Calculations on Gd3As2Te (P-3m1) with DFT (r2SCAN) (remark: the magnetic order is undecided) yield a largest atomic moment of 7.06 μB, a magnetisation of 0.00 T, a size of the spin polarisation at Fermi level of 0.00 % and a lead of parallel spins over the best other order of -14 meV per magnetic atom.
Calculations on Ag₂InGaTe₂Se₂ (#5) with r2SCAN+rVV10 yield an energy of formation of -0.40 eV per atom.
Calculations on intermetallic Mn₆Co₅Ga(100) (#65) with DFT (r2SCAN) yield a work function of 4.36 eV.
With DFT (r2SCAN), we obtain for B2 AuZn(211) (#221) a work function of 4.72 eV.
With hybrid DFT (HSE06), we obtain for NaB₃H₈ (sodium octahydrotriborate) (#31) a theoretical band gap of 6.94 eV.
With DFT (r2SCAN), we obtain for SrGa₂O₄ (strontium gallate) (#5) a density of 4.74 g/cm³, an energy above competing phases of 25 meV/atom and a cohesive energy of 5.09 eV/atom.
With the RPA on a reaction (on r2SCAN's orbitals), we obtain for the barium iron hydride BaFe₂H₆ (#191) an energy to give off H2 by the RPA of -0.45 eV per molecule.
With DFT (r2SCAN), we obtain for the lutetium manganese germanide Lu₃Mn₄Ge₄ (#71) a density of 8.63 g/cm³, an energy above competing phases of -16 meV/atom, a cohesive energy of 4.37 eV/atom and a states at Fermi level of 0.60 per eV per atom.